At the r2SCAN+rVV10 level, CsBeCrSe3 (Cmcm) shows a highest phonon frequency of 535 cm-1, a highest longitudinal phonon frequency at gamma of 535 cm-1, a mean phonon frequency of 191 cm-1, a Debye temperature of the mean phonon frequency of 366 K, a widest phonon gap of 92 cm-1 and a zero point energy of 35.4 meV/atom.
At the r2SCAN+U+rVV10 and HSE06 level, CrO(OH) (R3m) (remark: signs depend on the cell's orientation) shows a piezoelectric strain coefficient (d15) of 7.8 pC/N, a piezoelectric strain coefficient (d22) of -0.2 pC/N, a piezoelectric strain coefficient (d31) of 1.0 pC/N and a piezoelectric strain coefficient (d33) of 16.9 pC/N.
At the r2SCAN with spin–orbit coupling level, AgCu2Se4V (P-42m) (remark: The undoped crystal's own electrons and holes change the coefficient by 10 μV/K or more up to 10¹⁹ per cm³ at 900 K, and the second set's often at heavier doping and lower temperature too. Those values hang on the gap, and on giving electrons and holes the same relaxation time. r2SCAN usually makes a gap too narrow. HSE06 gives these bands a gap of 1.59 eV) shows a undoped carriers of each sign (600 K) of 8.4e+16 per cm³ and a undoped carriers of each sign (900 K) of 2.8e+18 per cm³.
According to r2SCAN with spin–orbit coupling, valence-band holes in Bi2Li3Tb (P-3m1) (remark: The undoped crystal's own electrons and holes change the coefficient by 10 μV/K or more up to 10²⁰ per cm³ at 300 K, up to 10²⁰ at 600 K and up to 10²⁰ at 900 K, and the second set's often at heavier doping and lower temperature too. Those values, of which some even have their sign reversed, hang on the overlap, and on giving electrons and holes the same relaxation time. r2SCAN can close a real gap. In the DFT code and without spin-orbit coupling, HSE06 gives these bands a gap of 0.02 eV) has a Seebeck coefficient at 600 K (doping 1e+18 per cm³) of -24 μV/K, a Seebeck coefficient at 600 K (doping 1e+19 per cm³) of -23 μV/K, a Seebeck coefficient at 600 K (doping 1e+20 per cm³) of -8 μV/K and a Seebeck coefficient at 600 K (doping 1e+21 per cm³) of 30 μV/K.
According to HSE06 with spin–orbit coupling, n-type carriers in AgFO3S (P21) has a Seebeck coefficient at 900 K (doping 1e+18 per cm³) of -556 μV/K, a Seebeck coefficient at 900 K (doping 1e+19 per cm³) of -359 μV/K and a Seebeck coefficient at 900 K (doping 1e+20 per cm³) of -174 μV/K.
At the DFT-r2SCAN level, Ge2P2S6 (P21/c) (temp. 600 K) shows a median free path (heat carriers) of 16 nm, a median speed (heat carriers) of 2.2 km/s and a median lifetime (heat carriers) of 7.4 ps.
At the HSE06 with spin–orbit coupling level, valence-band holes in ordered ZnSn0.5Ge0.5N2 (I-4) shows a highest power factor over relaxation time (300 K) of 25 ×10¹⁰ W/(m K² s), a highest power factor over relaxation time (600 K) of 65 ×10¹⁰ W/(m K² s) and a highest power factor over relaxation time (900 K) of 100 ×10¹⁰ W/(m K² s).
According to r2SCAN+rVV10, BaSb2Sr2 (P-3m1) (temp. 300 K) has a lattice thermal conductivity of 1.8 W/(m K), an isotopically pure lattice thermal conductivity of 1.8 W/(m K), a lattice thermal conductivity in 100 nm grains of 1.4 W/(m K), a lattice thermal diffusivity of 1.9 mm²/s, an isochoric heat capacity of 0.97 MJ/(m³ K) and a heat capacity weighted anharmonic linewidth percent of frequency of 2.2.
According to HSE06 with spin–orbit coupling, valence-band holes in O6PdSr2Ti (I4/m) has a Seebeck coefficient at 600 K (doping 1e+18 per cm³) of 854 μV/K, a Seebeck coefficient at 600 K (doping 1e+19 per cm³) of 656 μV/K, a Seebeck coefficient at 600 K (doping 1e+20 per cm³) of 458 μV/K and a Seebeck coefficient at 600 K (doping 1e+21 per cm³) of 265 μV/K.
At the r2SCAN+rVV10 level, FeSn2(CN)6 (P-3) shows a highest phonon frequency of 2189 cm-1, a mean phonon frequency of 557 cm-1, a Debye temperature of the mean phonon frequency of 1069 K, a widest phonon gap of 1444 cm-1, a zero point energy of 103.6 meV/atom and an isochoric specific heat at 298 K of 0.575 J/(g K).
At the HSE06 with spin–orbit coupling level, valence-band holes in O5SiSnSr (C2/c) shows a Seebeck coefficient at 600 K (doping 1e+18 per cm³) of 743 μV/K, a Seebeck coefficient at 600 K (doping 1e+19 per cm³) of 544 μV/K, a Seebeck coefficient at 600 K (doping 1e+20 per cm³) of 346 μV/K and a Seebeck coefficient at 600 K (doping 1e+21 per cm³) of 147 μV/K.
At the DFT-r2SCAN level, the Ti 2p core level of L12 TiPt3 (Pm-3m) (reference: titanium, in space group 194) shows a binding energy from the Fermi level of 455.31 eV, a binding energy shift of 1.51 eV, an initial state part of the shift of 1.77 eV and a screening part of the shift of -0.25 eV.